Calculated properties

NbAu2 (P6/mmm) was studied in HSE, where its lowest ω_opt(Γ) (< 0 if imaginary) equals 55.59 cm^-1.